Simulation summary

CsPbI₂Br [Pmmm], started as P21/m by PBEsol => density 5.097 g/cm³, mean distance to the nearest neighbour 3.280 Å, lattice constant a 4.543 Å, lattice constant b 5.826 Å, lattice constant c 8.294 Å, shortest distance from Pb to another atom 2.913 Å
MgHfHg6 [P-6m2] by PBE => density 13.13 g/cm³, mean distance to the nearest neighbour 3.053 Å, lattice constant a 6.477 Å, lattice constant c 4.896 Å, mean distance from the Hf site to its 12 nearest neighbours 3.145 Å